Calculations on Fe on Ga's site next to Sn on Ga's site in wurtzite GaN (P63mc) (charge +1, spin 5/2, about Cs symmetry, nucleus: Fe with 4 N at 1.95 to 1.99 Å, part of the defect and with the most spin) with r²SCAN on HSE06 geometries (remark: transition-metal guests' couplings missed their lab check; the orbital term is left out, and may be large) yield an isotropic hyperfine constant a of iron-57 of -10.7 MHz and a ⁵⁷Fe dipolar hyperfine parameter A$_{dip}$ (A∥ = A$_{iso}$ + 2A_dip) of 0.05 MHz.